With r²SCAN+rVV10, we obtain for C20H20Br4O8 in P-1 a hole effective mass at 19° from the a axis of 1.3 mₑ and a hole effective mass along a direction 13° from [110] of 8.7 mₑ.

With r²SCAN, we obtain for Al4La2Ba6O15 in #13 a c-axis hole mass mh,c of 4.5 mₑ, a hole effective mass along a of 12 mₑ and a hole effective mass along the b axis of 32 mₑ.

With r²SCAN, we obtain for Ti3Ac2Cs2O10 in #139 a mh* (ab plane) of 2.2 mₑ.

Calculations on IrCoV2Si2 in #6 with r²SCAN yield a hole effective mass along the b axis of 1.1 mₑ, a hole effective mass at 10° from the a axis of 1.1 mₑ and a hole effective mass at 10° from the normal to the ab plane of 1.8 mₑ.

With r²SCAN+U, we obtain for CrMnSbF6 in #15 a hole effective mass along a direction 17° from [101] of 12 mₑ and a hole effective mass along the b axis of 15 mₑ.

Calculations on Cs2ZrI4Cl2 in C2/m with r²SCAN+rVV10 yield a hole effective mass along the b axis of 0.61 mₑ, a hole effective mass at 7° from the a axis of 8.9 mₑ and a hole effective mass at 7° from the normal to the ab plane of 14 mₑ.

Calculations on C6H4O2NCl in P-1 with r²SCAN+rVV10 yield a hole effective mass at 10° from the a axis of 4.0 mₑ, a hole effective mass at 10° from the normal to the ac plane of 9.3 mₑ and a hole effective mass at 3° from the normal to the ab plane of 21 mₑ.

With r²SCAN+rVV10, we obtain for C8HCsN4O2 in #2 a hole effective mass along a of 1.2 mₑ, a hole effective mass mh* at 11° from [010] of 13 mₑ and a hole effective mass mh* normal to the (001) plane of 31 mₑ.

Calculations on BaRbCl3 in #161 with r²SCAN+rVV10 yield a mh* (ab plane) of 22 mₑ and a c-axis hole mass mh,c of 16 mₑ.

With r²SCAN, we obtain for KGdBeS3 in Cmcm a hole effective mass along a of 0.44 mₑ, a hole effective mass along the b axis of 6.7 mₑ and a c-axis hole mass mh,c of 16 mₑ.

Calculations on RbIrPoO6 in P312 with r²SCAN yield a mh* (ab plane) of 0.71 mₑ.

Calculations on Sn2OsNiNb2 in #122 with r²SCAN yield a mh* (ab plane) of 0.44 mₑ and a c-axis hole mass mh,c of 0.57 mₑ.

With r²SCAN+rVV10, we obtain for AlNS2Cl6 in P21/m a hole effective mass along the b axis of 4.7 mₑ, a hole effective mass at 10° from the a axis of 6.1 mₑ and a hole effective mass at 10° from the normal to the ab plane of 23 mₑ.

With r²SCAN+rVV10, we obtain for PaTlS3 in #148 a mh* (ab plane) of 0.71 mₑ and a c-axis hole mass mh,c of 1.3 mₑ.

With r²SCAN, we obtain for Ca2Rb3Cl2F5 in #139 a mh* (ab plane) of 2.1 mₑ.

With r²SCAN+rVV10, we obtain for GdIBr in #6 a hole effective mass along the b axis of 3.5 mₑ, a hole effective mass along a direction 3° from [101] of 5.2 mₑ and an effective mass of holes in the [10−1] direction of 18 mₑ.

With r²SCAN+rVV10, we obtain for SnScAgTe3 in #11 a hole effective mass along the b axis of 0.36 mₑ, a hole effective mass along a direction 11° from [10−1] of 0.43 mₑ and a hole effective mass along a direction 20° from [101] of 0.91 mₑ.

With r²SCAN, we obtain for BaCuCm2O5 in P4/mbm a mh* (ab plane) of 9.9 mₑ and a c-axis hole mass mh,c of 9.0 mₑ.

With r²SCAN+rVV10, we obtain for HgErCsS3 in #63 a hole effective mass along a of 0.42 mₑ, a c-axis hole mass mh,c of 1.6 mₑ and a hole effective mass along the b axis of 9.9 mₑ.

With r²SCAN+rVV10, we obtain for Nb2K3S11 in #15 a c-axis hole mass mh,c of 14 mₑ and a hole effective mass along the b axis of 29 mₑ.

With r²SCAN, we obtain for W2CuLaO8 in #2 a hole effective mass mh* at 8° from [010] of 2.9 mₑ, a hole mass 7° off the bc-plane normal of 4.1 mₑ and a hole effective mass at 9° from the normal to the ab plane of 18 mₑ.

With r²SCAN+rVV10, we obtain for ZrAgBr6 in #12 an effective mass of holes in the [101] direction of 1.0 mₑ, a hole effective mass along the b axis of 3.5 mₑ and a hole effective mass along a direction 2° from [10−1] of 4.4 mₑ.

With r²SCAN, we obtain for Ga3SmK3B12S12I in #182 a mh* (ab plane) of 5.1 mₑ and a c-axis hole mass mh,c of 2.1 mₑ.

With r²SCAN+U+rVV10, we obtain for TiLiCl4 in #10 a hole effective mass along the b axis of 1.7 mₑ.

With r²SCAN+rVV10, we obtain for Cd4TeSe2S in I-42m a mh* (ab plane) of 0.80 mₑ and a c-axis hole mass mh,c of 0.64 mₑ.

With r²SCAN+rVV10, we obtain for CaV2O2F8 in C2/m a hole effective mass at 13° from the a axis of 1.9 mₑ and a hole effective mass at 13° from the normal to the ab plane of 6.7 mₑ.

With r²SCAN+U, we obtain for CrBaO3 in #20 a hole effective mass along a of 5.5 mₑ and a c-axis hole mass mh,c of 9.4 mₑ.

With r²SCAN+rVV10, we obtain for CuC5N2H5I in #2 a hole effective mass at 7° from the normal to the ac plane of 2.2 mₑ and a hole effective mass at 7° from the a axis of 3.6 mₑ.

Calculations on Cu3POSe3 in Cm with r²SCAN yield a hole effective mass along the b axis of 0.40 mₑ, a hole mass 20° off the bc-plane normal of 0.70 mₑ and an effective mass of holes at 20° to the c-axis of 1.6 mₑ.

With r²SCAN+rVV10, we obtain for IOCl in #14 a hole effective mass along the b axis of 1.9 mₑ, a hole effective mass at 13° from the a axis of 2.5 mₑ and a hole effective mass at 13° from the normal to the ab plane of 4.6 mₑ.

With r²SCAN, we obtain for KNpTiO5 in C2/c a hole mass 10° off the bc-plane normal of 3.5 mₑ, a hole effective mass along the b axis of 9.7 mₑ and an effective mass of holes at 10° to the c-axis of 12 mₑ.

Calculations on SnSr2S5 in #18 with r²SCAN yield a hole effective mass along the b axis of 4.2 mₑ, a c-axis hole mass mh,c of 6.3 mₑ and a hole effective mass along a of 8.5 mₑ.